Calculated properties

compound  space group  functional  result  measured
Pb$_{15}$MgTe$_{16}$  #229  HSEsol  density 8.15 g cm⁻³; energy relative to competing phases 10 meV/atom  -
Pd$_2$Cu$_3$  #123  r2SCAN meta-GGA  density 10.41 g cm⁻³; energy relative to competing phases 8 meV/atom; cohesive energy (E$_{coh}$) 4.09 eV atom⁻¹; D(E$_F$) 0.28 per eV per atom  -
V$_7$Ga  #139  r2SCAN meta-GGA  density 6.47 g cm⁻³; energy relative to competing phases 40 meV/atom; cohesive energy (E$_{coh}$) 4.55 eV atom⁻¹; D(E$_F$) 0.78 per eV per atom  -
KBePO4  Pna21  r2SCAN meta-GGA  density 2.72 g cm⁻³; energy relative to competing phases -85 meV/atom; cohesive energy (E$_{coh}$) 5.47 eV atom⁻¹  -
L12 CrPt$_3$  #221  r2SCAN meta-GGA  density 17.85 g cm⁻³; cohesive energy (E$_{coh}$) 5.47 eV atom⁻¹; D(E$_F$) 1.25 per eV per atom  -
Sc$_{15}$In$_{16}$ZrS$_{48}$  #1  HSE06+D3  density 3.85 g cm⁻³; energy relative to competing phases 61 meV/atom  -
La9Ni5O19  Fmm2  r2SCAN+U  density 6.51 g cm⁻³; energy relative to competing phases 66 meV/atom  -
La$_5$BiAs$_4$  #166  r2SCAN+rVV10  density 6.51 g cm⁻³; energy relative to competing phases 14 meV/atom; cohesive energy (E$_{coh}$) 5.31 eV atom⁻¹; D(E$_F$) 0.12 per eV per atom  -
K2NiF4-type Ba$_2$SnO$_4$  -  r2SCAN meta-GGA  density 6.60 g cm⁻³; energy relative to competing phases -30 meV/atom; cohesive energy (E$_{coh}$) 5.28 eV atom⁻¹  Ba2SnO4 (I4/mmm): density 6.4 g/cm³ (nanostructure, experimental, nanocrystalline powder, hydrostatic in toluene)
MgTiN$_2$  #166  r2SCAN meta-GGA  density 4.26 g cm⁻³; energy relative to competing phases -119 meV/atom; cohesive energy (E$_{coh}$) 5.56 eV atom⁻¹  -
LaY$_2$Pt$_9$  #166  r2SCAN meta-GGA  density 15.40 g cm⁻³; energy relative to competing phases 13 meV/atom; cohesive energy (E$_{coh}$) 6.31 eV atom⁻¹; D(E$_F$) 0.76 per eV per atom  -
Ag24CrSb7O32  P1  r2SCAN meta-GGA  density 7.54 g cm⁻³; energy relative to competing phases 26 meV/atom; cohesive energy (E$_{coh}$) 3.61 eV atom⁻¹  -